Relaxed structures from a DFT study of an adatom of Sc on free-standing monolayer 2H-MoTe2

They can include metastable forms and reference structures, such as a clean host or a free molecule. Learned potentials proposed many of the starting structures, and made any amorphous part.

A slab (Mo36ScTe72, charge -2, net moment 1 μB), relaxed in HSE06:
109
Lattice="21.0747 0 0 -10.5374 18.2512 0 0 0 20" pbc="T T F"
Te -8.684 17.281 7.198
Te 0.007 2.036 7.335
Te 3.53 2.04 7.307
Te 7.037 2.034 7.288
Te 10.539 2.028 7.292
Te 14.052 2.002 7.312
Te 17.578 1.997 7.347
Te -1.757 5.097 7.266
Te 1.749 5.076 7.292
Te 5.262 5.075 7.295
Te 8.781 5.076 7.289
Te 12.295 5.075 7.302
Te 15.809 5.063 7.295
Te -3.517 8.109 7.3
Te -0.002 8.111 7.294
Te 3.497 8.107 7.286
Te 7.006 8.104 7.298
Te 10.517 8.136 7.315
Te 14.044 8.124 7.291
Te -5.241 11.14 7.273
Te -1.75 11.145 7.29
Te 1.746 11.144 7.292
Te 5.246 11.14 7.322
Te 8.708 11.136 7.26
Te -6.974 14.19 7.306
Te -3.493 14.18 7.292
Te -0.006 14.18 7.288
Te 3.488 14.181 7.32
Te 6.977 14.171 7.305
Te -5.239 17.241 7.312
Te -1.75 17.228 7.292
Te 1.737 17.225 7.299
Te 5.208 17.184 7.271
Te 12.279 11.199 7.353
Te 8.814 17.247 7.448
Te 10.576 14.241 7.457
Mo 3.541 0.012 9.096
Mo 7.057 0.013 9.08
Mo 10.53 -0.001 9.08
Mo 8.787 3.049 9.076
Mo 12.289 3.034 9.079
Mo 15.789 3.049 9.087
Mo -1.748 3.145 9.096
Mo 1.784 3.078 9.087
Mo 5.293 3.054 9.079
Mo -3.504 6.082 9.081
Mo -0.013 6.092 9.081
Mo 3.5 6.096 9.079
Mo 7.022 6.079 9.079
Mo 10.525 6.089 9.079
Mo 14.06 6.096 9.078
Mo -5.268 9.131 9.081
Mo -1.752 9.126 9.079
Mo 1.751 9.123 9.081
Mo 5.241 9.095 9.087
Mo 8.728 9.141 9.097
Mo 12.298 9.117 9.086
Mo 10.377 12.044 9.114
Mo -3.496 12.145 9.082
Mo 3.477 12.149 9.097
Mo 7.003 12.139 9.115
Mo -6.922 12.15 9.096
Mo -0.001 12.156 9.082
Mo -5.209 15.203 9.089
Mo -1.742 15.194 9.079
Mo 1.72 15.199 9.088
Mo 5.224 15.2 9.119
Mo -8.577 15.412 9.114
Mo -10.262 18.246 9.113
Mo 3.489 18.206 9.098
Mo 6.834 18.186 9.117
Mo 8.617 15.121 9.157
Te 12.299 11.168 10.843
Te 10.639 14.207 10.767
Te 8.817 17.321 10.784
Te 7.04 2.036 10.867
Te 10.536 2.03 10.864
Te 14.043 2.016 10.863
Te 17.562 2.033 10.851
Te 0.02 2.068 10.864
Te 3.54 2.053 10.867
Te -1.758 5.113 10.906
Te 1.753 5.086 10.872
Te 5.263 5.075 10.862
Te 8.781 5.072 10.866
Te 12.295 5.075 10.854
Te 15.805 5.072 10.867
Te -3.515 8.11 10.86
Te -0.004 8.112 10.867
Te 3.49 8.1 10.877
Te 6.999 8.089 10.876
Te 10.524 8.122 10.859
Te 14.049 8.116 10.87
Te -5.228 11.132 10.899
Te -1.75 11.142 10.871
Te 1.733 11.136 10.881
Te 5.225 11.112 10.875
Te -6.942 14.184 10.894
Te -3.483 14.178 10.873
Te -0.016 14.177 10.877
Te 3.452 14.174 10.881
Te -5.223 17.243 10.864
Te -1.751 17.229 10.866
Te 1.721 17.227 10.877
Te 8.707 11.111 10.965
Te 6.907 14.13 10.968
Te 5.184 17.198 10.959
Te -8.658 17.295 11.027
Sc 8.845 15.231 12.802

A slab (Mo36ScTe72, charge -2, net moment 3 μB), relaxed in HSE06:
109
Lattice="21.0747 0 0 -10.5374 18.2512 0 0 0 20" pbc="T T F"
Te 0.082 2.079 7.176
Te 3.523 2.039 7.319
Te 7.018 2.021 7.308
Te 10.519 2.021 7.32
Te 13.986 1.988 7.267
Te 1.769 5.077 7.32
Te 5.276 5.077 7.3
Te 8.779 5.069 7.301
Te 12.293 5.053 7.318
Te -0.011 8.119 7.307
Te 3.5 8.114 7.307
Te 7.021 8.114 7.302
Te 10.541 8.116 7.319
Te 14.059 8.11 7.307
Te -3.511 8.162 7.261
Te 5.251 11.146 7.32
Te -5.268 11.157 7.315
Te -1.754 11.162 7.307
Te 1.744 11.154 7.3
Te 8.764 11.165 7.318
Te 12.295 11.166 7.307
Te -6.984 14.176 7.26
Te -3.507 14.198 7.308
Te -0.005 14.196 7.31
Te 3.495 14.191 7.325
Te 6.956 14.165 7.268
Te -5.27 17.229 7.306
Te -1.765 17.231 7.299
Te 1.741 17.229 7.326
Te 17.591 2.071 7.433
Te 15.824 5.045 7.377
Te -1.762 5.065 7.381
Te 10.522 14.227 7.376
Te -8.791 17.239 7.382
Te 5.283 17.249 7.393
Te 8.829 17.245 7.433
Mo 3.561 0.021 9.101
Mo 13.983 0.031 9.128
Mo 0.074 0.276 9.129
Mo -1.483 2.974 9.13
Mo 1.752 3.041 9.111
Mo 8.764 3.046 9.092
Mo 12.281 3.014 9.11
Mo 15.612 2.954 9.13
Mo 5.281 3.06 9.093
Mo 0.039 6.12 9.101
Mo 3.533 6.091 9.093
Mo 7.028 6.088 9.089
Mo 10.528 6.072 9.092
Mo 14.021 6.1 9.099
Mo -3.512 6.241 9.11
Mo -5.252 9.129 9.094
Mo -1.774 9.141 9.095
Mo 1.743 9.14 9.092
Mo 5.26 9.113 9.092
Mo 8.765 9.128 9.091
Mo 12.312 9.139 9.09
Mo 10.534 12.139 9.099
Mo -7.016 12.185 9.094
Mo -3.504 12.175 9.092
Mo 0 12.17 9.094
Mo 3.483 12.154 9.1
Mo 6.992 12.175 9.109
Mo -8.649 15.134 9.11
Mo 5.259 15.141 9.128
Mo 8.607 15.09 9.13
Mo -5.267 15.192 9.095
Mo -1.756 15.213 9.094
Mo 1.737 15.201 9.109
Mo -3.509 18.236 9.092
Mo -0.03 18.237 9.101
Mo 17.561 0.001 9.177
Te 17.591 2.152 10.836
Te -1.747 5.1 10.848
Te 15.806 5.081 10.849
Te 10.545 14.194 10.849
Te -8.754 17.235 10.846
Te 8.9 17.203 10.836
Te 3.54 2.041 10.884
Te 7.019 2.021 10.876
Te 10.503 2.023 10.88
Te 1.779 5.091 10.883
Te 5.28 5.079 10.882
Te 8.776 5.072 10.879
Te 12.283 5.067 10.881
Te -0.007 8.129 10.884
Te 3.501 8.114 10.877
Te 7.021 8.111 10.879
Te 10.541 8.117 10.862
Te 14.054 8.119 10.881
Te -3.512 8.179 10.939
Te 1.738 11.147 10.89
Te 5.244 11.131 10.88
Te -5.266 11.158 10.872
Te -1.756 11.164 10.88
Te 8.771 11.15 10.88
Te 12.3 11.158 10.881
Te -6.97 14.167 10.939
Te -3.507 14.195 10.879
Te -0.017 14.189 10.888
Te 3.473 14.165 10.898
Te -5.26 17.227 10.884
Te -1.774 17.229 10.891
Te 1.708 17.223 10.898
Te 5.216 17.21 10.888
Te 13.959 1.999 10.985
Te 6.952 14.135 10.984
Te 0.106 2.092 11.083
Sc 17.609 0.03 12.824

A slab (Mo36ScTe72, charge +2, net moment 1 μB), relaxed in rev-vdW-DF2:
109
Lattice="21.2289 0 0 -10.6145 18.3848 0 0 0 20" pbc="T T F"
Te 3.549 2.045 7.303
Te 7.078 2.048 7.293
Te 10.616 2.047 7.279
Te 14.155 2.049 7.297
Te 17.688 2.045 7.32
Te -1.778 5.095 7.308
Te 1.778 5.096 7.306
Te 5.315 5.102 7.29
Te 8.85 5.107 7.275
Te 12.383 5.107 7.278
Te 15.917 5.102 7.296
Te -3.543 8.166 7.284
Te 0 8.156 7.293
Te 3.543 8.168 7.277
Te 7.082 8.167 7.275
Te 10.617 8.167 7.274
Te 14.15 8.167 7.279
Te -5.312 11.234 7.282
Te -1.772 11.233 7.282
Te 1.772 11.233 7.28
Te 5.313 11.232 7.276
Te 8.853 11.231 7.29
Te 12.38 11.231 7.292
Te -7.088 14.299 7.308
Te -3.551 14.306 7.295
Te 0 14.303 7.281
Te 3.551 14.307 7.293
Te 7.09 14.297 7.305
Te 10.618 14.288 7.301
Te -5.313 17.374 7.307
Te -1.77 17.369 7.283
Te 1.771 17.37 7.284
Te 5.313 17.377 7.307
Te 0.001 2.036 7.372
Te -8.857 17.37 7.374
Te 8.852 17.366 7.372
Mo 3.561 0.037 9.145
Mo 7.085 0.006 9.106
Mo 10.614 0.006 9.094
Mo 14.146 0.005 9.11
Mo 1.817 3.066 9.141
Mo 5.312 3.065 9.118
Mo 8.851 3.071 9.095
Mo 12.379 3.07 9.097
Mo 15.916 3.068 9.124
Mo -0.002 6.109 9.114
Mo 3.551 6.135 9.102
Mo 7.086 6.128 9.092
Mo 10.615 6.128 9.09
Mo 14.146 6.129 9.097
Mo 17.682 6.132 9.109
Mo -1.774 9.188 9.095
Mo 1.776 9.187 9.092
Mo 5.313 9.189 9.089
Mo 8.851 9.183 9.092
Mo 12.38 9.183 9.094
Mo 15.917 9.19 9.094
Mo 7.077 12.242 9.102
Mo 14.152 12.245 9.106
Mo -3.544 12.253 9.096
Mo 0.001 12.257 9.09
Mo 3.547 12.252 9.092
Mo 10.616 12.253 9.117
Mo -5.322 15.329 9.116
Mo -1.769 15.327 9.096
Mo 1.77 15.327 9.095
Mo 5.323 15.333 9.114
Mo 8.869 15.277 9.141
Mo 12.361 15.281 9.144
Mo -0.003 0.002 9.198
Mo 17.662 0.022 9.152
Mo 19.427 3.077 9.152
Te 10.614 2.047 10.909
Te 14.128 2.05 10.921
Te 0.01 2.136 10.932
Te 7.1 2.05 10.917
Te -1.789 5.15 10.939
Te 1.796 5.145 10.928
Te 5.327 5.124 10.915
Te 8.853 5.111 10.907
Te 12.376 5.111 10.909
Te 15.904 5.124 10.922
Te -3.545 8.184 10.912
Te 0.003 8.177 10.906
Te 3.548 8.182 10.908
Te 7.081 8.169 10.903
Te 10.614 8.163 10.907
Te 14.149 8.17 10.908
Te -5.302 11.224 10.912
Te -1.767 11.235 10.903
Te 1.77 11.235 10.901
Te 5.302 11.221 10.909
Te 8.841 11.21 10.914
Te 12.389 11.21 10.916
Te -7.058 14.263 10.932
Te -3.532 14.296 10.909
Te 0.001 14.297 10.904
Te 3.534 14.294 10.906
Te 7.057 14.257 10.927
Te -8.779 17.324 10.939
Te 8.771 17.309 10.931
Te -5.266 17.365 10.933
Te -1.757 17.364 10.912
Te 1.755 17.363 10.912
Te 5.26 17.359 10.94
Te 3.579 2.064 10.964
Te 17.654 2.064 10.962
Te 10.617 14.253 10.964
Sc -10.61 18.379 12.726

A slab (Mo36ScTe72, charge +1, net moment 2 μB), relaxed in rev-vdW-DF2:
109
Lattice="21.2289 0 0 -10.6145 18.3848 0 0 0 20" pbc="T T F"
Te 0.002 2.045 7.326
Te 3.547 2.047 7.283
Te 7.077 2.047 7.283
Te 10.615 2.046 7.274
Te 14.154 2.046 7.283
Te 17.685 2.046 7.28
Te -1.776 5.109 7.283
Te 1.775 5.109 7.283
Te 5.31 5.105 7.283
Te 8.847 5.109 7.273
Te 12.381 5.108 7.271
Te 15.918 5.104 7.282
Te -3.541 8.171 7.274
Te 0 8.163 7.284
Te 3.54 8.171 7.275
Te 7.078 8.171 7.273
Te 10.613 8.171 7.271
Te 14.149 8.17 7.274
Te -5.307 11.233 7.275
Te -1.769 11.234 7.277
Te 1.769 11.234 7.276
Te 5.307 11.235 7.274
Te 8.848 11.236 7.282
Te 12.38 11.235 7.282
Te -7.073 14.293 7.284
Te -3.542 14.302 7.284
Te 0 14.3 7.276
Te 3.543 14.303 7.284
Te 7.078 14.295 7.283
Te 10.617 14.291 7.279
Te -8.838 17.36 7.327
Te -5.298 17.368 7.284
Te -1.766 17.366 7.276
Te 1.769 17.366 7.275
Te 5.304 17.367 7.283
Te 8.845 17.362 7.327
Mo 3.57 0.021 9.111
Mo 7.087 0.004 9.093
Mo 10.617 0.004 9.087
Mo 14.146 0.002 9.092
Mo 17.665 0.023 9.11
Mo 1.803 3.08 9.109
Mo 5.309 3.064 9.102
Mo 8.85 3.069 9.087
Mo 12.381 3.07 9.087
Mo 15.925 3.063 9.1
Mo 19.426 3.076 9.109
Mo 0 6.117 9.098
Mo 3.543 6.133 9.093
Mo 7.081 6.131 9.087
Mo 10.615 6.13 9.084
Mo 14.146 6.129 9.086
Mo 17.684 6.135 9.091
Mo -1.774 9.19 9.088
Mo 1.772 9.191 9.088
Mo 5.31 9.192 9.086
Mo 8.847 9.189 9.086
Mo 12.379 9.188 9.086
Mo 15.918 9.191 9.086
Mo -7.073 12.248 9.092
Mo -3.539 12.253 9.088
Mo 0.001 12.256 9.087
Mo 3.539 12.254 9.088
Mo 7.073 12.25 9.091
Mo 10.614 12.259 9.1
Mo -5.312 15.326 9.099
Mo -1.766 15.324 9.089
Mo 1.767 15.325 9.088
Mo 5.316 15.326 9.097
Mo 8.853 15.284 9.109
Mo 12.38 15.283 9.109
Mo -10.611 18.383 9.13
Te 7.091 2.048 10.904
Te 10.616 2.047 10.898
Te 14.141 2.047 10.902
Te 0.001 2.102 10.897
Te 3.555 2.052 10.927
Te 17.676 2.052 10.929
Te -1.786 5.133 10.911
Te 1.784 5.134 10.914
Te 5.318 5.117 10.903
Te 8.85 5.111 10.898
Te 12.379 5.11 10.899
Te 15.911 5.116 10.901
Te -3.544 8.178 10.901
Te 0 8.174 10.898
Te 3.543 8.178 10.9
Te 7.078 8.172 10.898
Te 10.613 8.168 10.899
Te 14.148 8.17 10.897
Te -5.303 11.227 10.901
Te -1.767 11.234 10.898
Te 1.768 11.235 10.899
Te 5.302 11.229 10.9
Te 8.841 11.224 10.901
Te 12.386 11.223 10.901
Te -7.058 14.272 10.912
Te -3.532 14.296 10.899
Te 0.001 14.298 10.899
Te 3.534 14.298 10.897
Te 7.061 14.273 10.912
Te 10.616 14.28 10.929
Te -8.791 17.333 10.9
Te 8.797 17.333 10.898
Te -5.272 17.364 10.914
Te -1.758 17.365 10.901
Te 1.762 17.364 10.901
Te 5.278 17.364 10.912
Sc 0.001 0.002 12.729

A slab (Mo36ScTe72, net moment 3 μB), relaxed in rev-vdW-DF2:
109
Lattice="21.2289 0 0 -10.6145 18.3848 0 0 0 20" pbc="T T F"
Te 3.541 2.045 7.231
Te 7.071 2.043 7.238
Te 10.614 2.043 7.229
Te 14.156 2.044 7.238
Te 17.687 2.046 7.231
Te -1.77 5.104 7.243
Te 1.77 5.105 7.242
Te 5.305 5.103 7.237
Te 8.845 5.106 7.227
Te 12.383 5.106 7.226
Te 15.923 5.103 7.237
Te -3.538 8.172 7.229
Te 0 8.166 7.238
Te 3.538 8.172 7.23
Te 7.077 8.17 7.228
Te 10.614 8.17 7.226
Te 14.152 8.17 7.228
Te -5.307 11.236 7.229
Te -1.769 11.236 7.231
Te 1.769 11.236 7.232
Te 5.307 11.236 7.231
Te 8.848 11.238 7.238
Te 12.38 11.238 7.237
Te -7.08 14.3 7.243
Te -3.544 14.303 7.238
Te 0 14.3 7.232
Te 3.544 14.303 7.24
Te 7.08 14.3 7.243
Te 10.614 14.294 7.23
Te -5.311 17.366 7.243
Te -1.77 17.363 7.231
Te 1.769 17.363 7.231
Te 5.309 17.366 7.244
Te -0.001 2.031 7.292
Te -8.857 17.369 7.291
Te 8.855 17.37 7.293
Mo 7.083 -0.001 9.046
Mo 10.614 0.002 9.04
Mo 14.144 0 9.046
Mo 8.847 3.067 9.04
Mo 12.38 3.068 9.04
Mo -3.542 6.136 9.045
Mo 3.541 6.136 9.045
Mo 7.08 6.129 9.039
Mo 10.614 6.128 9.037
Mo 14.148 6.129 9.039
Mo -5.308 9.192 9.039
Mo -1.771 9.195 9.042
Mo 1.771 9.195 9.043
Mo 5.309 9.192 9.04
Mo 8.847 9.187 9.039
Mo 12.382 9.188 9.039
Mo -7.072 12.25 9.045
Mo -3.538 12.255 9.042
Mo 0 12.257 9.042
Mo 3.538 12.255 9.043
Mo 7.072 12.25 9.046
Mo -1.768 15.321 9.043
Mo 1.767 15.322 9.044
Mo 0 0 9.116
Mo 3.562 0.033 9.063
Mo 17.664 0.035 9.064
Mo 1.81 3.071 9.062
Mo 5.3 3.061 9.052
Mo 15.928 3.061 9.053
Mo 19.417 3.07 9.064
Mo 0 6.125 9.054
Mo 10.615 12.263 9.052
Mo -5.311 15.323 9.055
Mo 5.311 15.323 9.056
Mo 8.862 15.281 9.064
Mo 12.366 15.282 9.063
Te 8.848 5.108 10.85
Te 12.38 5.109 10.85
Te 7.078 8.17 10.85
Te 10.614 8.167 10.85
Te 14.151 8.17 10.849
Te 7.083 2.045 10.854
Te 10.614 2.045 10.85
Te 14.144 2.046 10.854
Te 0 2.103 10.885
Te 3.553 2.052 10.895
Te 17.674 2.053 10.896
Te -1.783 5.128 10.864
Te 1.782 5.128 10.865
Te 5.313 5.113 10.853
Te 15.915 5.113 10.853
Te -3.541 8.178 10.853
Te 0 8.178 10.854
Te 3.541 8.177 10.854
Te -5.304 11.229 10.853
Te -1.768 11.237 10.853
Te 1.767 11.237 10.853
Te 5.304 11.229 10.854
Te 8.844 11.226 10.853
Te 12.385 11.226 10.853
Te -7.066 14.277 10.864
Te -3.534 14.296 10.855
Te 0 14.298 10.854
Te 3.534 14.297 10.856
Te 7.066 14.277 10.866
Te 10.614 14.28 10.896
Te -8.795 17.333 10.886
Te 8.793 17.334 10.886
Te -5.284 17.365 10.865
Te -1.763 17.363 10.854
Te 1.762 17.364 10.855
Te 5.282 17.365 10.865
Sc -0.002 0.001 12.774

A slab (Mo36ScTe72, charge -1, net moment 4 μB), relaxed in rev-vdW-DF2:
109
Lattice="21.2289 0 0 -10.6145 18.3848 0 0 0 20" pbc="T T F"
Te 3.545 2.045 7.228
Te 7.073 2.043 7.242
Te 10.614 2.04 7.233
Te 14.155 2.042 7.243
Te 17.683 2.045 7.227
Te -1.771 5.104 7.247
Te 1.769 5.105 7.246
Te 5.306 5.101 7.243
Te 8.844 5.105 7.235
Te 12.383 5.105 7.235
Te 15.921 5.101 7.243
Te -3.538 8.17 7.238
Te -0.001 8.164 7.242
Te 3.536 8.17 7.239
Te 7.075 8.169 7.233
Te 10.613 8.169 7.235
Te 14.152 8.169 7.233
Te -5.307 11.233 7.238
Te -1.77 11.233 7.239
Te 1.768 11.233 7.239
Te 5.305 11.233 7.238
Te 8.847 11.234 7.243
Te 12.379 11.234 7.242
Te -7.078 14.296 7.246
Te -3.543 14.3 7.241
Te -0.001 14.297 7.239
Te 3.541 14.299 7.241
Te 7.076 14.296 7.245
Te 10.613 14.288 7.227
Te -5.308 17.363 7.246
Te -1.77 17.36 7.238
Te 1.768 17.36 7.238
Te 5.306 17.362 7.247
Te -0.001 2.036 7.293
Te -8.853 17.365 7.294
Te 8.849 17.364 7.293
Mo 7.082 0 9.048
Mo 10.614 0.002 9.044
Mo 14.144 -0.001 9.048
Mo 8.85 3.062 9.043
Mo 12.377 3.063 9.043
Mo 3.541 6.131 9.048
Mo 7.079 6.131 9.043
Mo 10.613 6.126 9.041
Mo 14.148 6.13 9.043
Mo 17.685 6.132 9.048
Mo -1.767 9.191 9.047
Mo 1.765 9.191 9.047
Mo 5.31 9.188 9.044
Mo 8.842 9.185 9.043
Mo 12.385 9.185 9.043
Mo 15.918 9.188 9.043
Mo 7.073 12.248 9.048
Mo 14.153 12.247 9.047
Mo -3.537 12.257 9.046
Mo -0.001 12.254 9.046
Mo 3.535 12.257 9.047
Mo -1.771 15.315 9.046
Mo 1.769 15.316 9.047
Mo 3.566 0.039 9.061
Mo 17.661 0.04 9.061
Mo 21.226 0 9.107
Mo 1.818 3.068 9.061
Mo 5.299 3.057 9.054
Mo 15.93 3.057 9.054
Mo 19.408 3.065 9.061
Mo 0 6.128 9.056
Mo 10.614 12.263 9.053
Mo -5.306 15.318 9.055
Mo 5.305 15.317 9.056
Mo 8.865 15.272 9.06
Mo 12.361 15.273 9.06
Te 8.847 5.106 10.85
Te 12.38 5.106 10.85
Te 10.614 8.167 10.85
Te 7.083 2.044 10.854
Te 10.614 2.041 10.853
Te 14.145 2.044 10.853
Te 17.674 2.05 10.898
Te 0 2.101 10.874
Te 3.553 2.05 10.896
Te -1.782 5.124 10.862
Te 1.781 5.124 10.864
Te 5.313 5.109 10.854
Te 15.915 5.109 10.853
Te -3.542 8.174 10.853
Te -0.001 8.174 10.859
Te 3.54 8.174 10.853
Te 7.076 8.168 10.854
Te 14.151 8.169 10.853
Te -5.305 11.228 10.852
Te -1.769 11.234 10.854
Te 1.767 11.234 10.855
Te 5.304 11.228 10.853
Te 8.844 11.225 10.853
Te 12.383 11.225 10.853
Te -7.067 14.277 10.861
Te -3.535 14.295 10.858
Te -0.001 14.296 10.854
Te 3.533 14.295 10.859
Te 7.065 14.277 10.863
Te 10.613 14.278 10.896
Te -8.797 17.332 10.872
Te 8.793 17.331 10.872
Te -5.285 17.363 10.862
Te -1.764 17.361 10.852
Te 1.762 17.361 10.853
Te 5.284 17.362 10.862
Sc 10.614 18.381 12.773

A slab (Mo36ScTe72, charge -2, net moment 3 μB), relaxed in rev-vdW-DF2:
109
Lattice="21.2289 0 0 -10.6145 18.3848 0 0 0 20" pbc="T T F"
Te 14.096 2.03 7.197
Te 0.026 2.043 7.309
Te 8.851 5.099 7.347
Te -3.535 8.185 7.339
Te -1.768 17.359 7.347
Te 3.539 2.041 7.367
Te 7.081 2.033 7.359
Te 10.629 2.046 7.389
Te -1.75 5.118 7.362
Te 1.777 5.095 7.377
Te 5.316 5.1 7.358
Te 12.397 5.075 7.373
Te 15.96 5.051 7.441
Te -0.003 8.178 7.364
Te 3.54 8.171 7.355
Te 7.084 8.166 7.36
Te 10.628 8.158 7.366
Te 14.164 8.152 7.351
Te -5.311 11.23 7.37
Te -1.772 11.241 7.357
Te 1.764 11.241 7.362
Te 5.315 11.241 7.37
Te 8.844 11.24 7.364
Te 12.385 11.234 7.361
Te -7.085 14.305 7.362
Te -3.541 14.301 7.365
Te -0.007 14.302 7.355
Te 3.533 14.297 7.358
Te 7.07 14.318 7.372
Te 10.607 14.308 7.373
Te -8.862 17.371 7.389
Te -5.309 17.36 7.36
Te 1.799 17.369 7.421
Te 5.289 17.388 7.422
Te 8.813 17.401 7.432
Te 17.679 2.08 7.496
Mo 3.551 0.002 9.173
Mo 0.011 0.088 9.191
Mo 14.157 0.193 9.191
Mo 15.644 2.922 9.187
Mo 1.755 3.029 9.181
Mo 12.475 3.004 9.185
Mo -1.586 3.099 9.188
Mo 5.317 3.058 9.167
Mo 8.83 3.076 9.169
Mo 0.014 6.141 9.171
Mo 3.558 6.132 9.166
Mo 7.088 6.118 9.164
Mo 10.606 6.106 9.167
Mo 14.137 6.136 9.17
Mo -3.459 6.205 9.183
Mo -5.3 9.177 9.169
Mo -1.789 9.209 9.169
Mo 1.775 9.197 9.164
Mo 5.311 9.185 9.165
Mo 8.852 9.189 9.166
Mo 12.401 9.187 9.165
Mo 10.614 12.249 9.171
Mo -7.08 12.266 9.169
Mo -3.537 12.258 9.169
Mo -0.013 12.266 9.169
Mo 3.534 12.253 9.17
Mo 7.083 12.274 9.178
Mo -5.315 15.318 9.17
Mo -1.769 15.327 9.17
Mo 1.76 15.262 9.182
Mo 5.286 15.277 9.19
Mo 8.835 15.3 9.192
Mo 12.383 15.311 9.184
Mo -3.532 18.372 9.168
Mo -0.035 18.378 9.172
Mo 7.039 18.358 9.258
Te 17.686 2.176 10.909
Te 15.939 5.081 10.919
Te 1.771 17.369 10.939
Te 3.551 2.043 10.981
Te 7.08 2.034 10.976
Te 10.617 2.045 10.964
Te -1.732 5.144 10.999
Te 1.784 5.106 10.969
Te 5.317 5.103 10.973
Te 8.849 5.102 10.986
Te 12.392 5.089 10.977
Te -3.535 8.2 11.009
Te 0.002 8.185 10.97
Te 3.541 8.171 10.974
Te 7.084 8.165 10.97
Te 10.627 8.159 10.966
Te 14.159 8.158 10.984
Te -5.31 11.231 10.969
Te -1.773 11.242 10.981
Te 1.761 11.233 10.972
Te 5.31 11.23 10.972
Te 8.848 11.229 10.979
Te 12.388 11.227 10.975
Te -7.074 14.298 10.987
Te -3.541 14.299 10.974
Te -0.019 14.294 10.993
Te 3.518 14.267 11.003
Te 7.069 14.304 11.01
Te 10.621 14.281 10.991
Te 5.211 17.323 11.043
Te -8.834 17.372 10.975
Te -5.303 17.36 10.979
Te -1.775 17.359 10.991
Te 8.891 17.351 11.043
Te 0.034 2.051 11.079
Te 14.099 2.034 11.201
Sc 17.657 0.095 12.803
